Task: estimate the r2SCAN+DMFT at 600 K with no U on the anions result for CaLaCrTiO6 (space group Pc).
Answer: optical absorption edge of the insulator at α = 5 μm⁻¹ from dynamical mean-field theory 2.7 eV, solar-weighted absorptance of the 200-nm-thick insulator film from dynamical mean-field theory 14 %, α(633 nm) from DMFT 0.0 per μm, reflectivity at 633 nm (DMFT) 17 % and energy gap of the paramagnetic state in the DFT+DMFT calculation of optical properties 2.0 eV

Q: What does r2SCAN+DMFT at 600 K with no U on the anions give for Ni2V2O7 (space group P2_1/c)?
A: The optical absorption edge of the insulator at α = 5 μm⁻¹ from dynamical mean-field theory is 2.9 eV, the solar-weighted absorptance of the 200-nm-thick insulator film from dynamical mean-field theory is 8 %, the α(633 nm) from DMFT is 0.0 per μm, the reflectivity at 633 nm (DMFT) is 17 % and the energy gap of the paramagnetic state in the DFT+DMFT calculation of optical properties is 2.8 eV.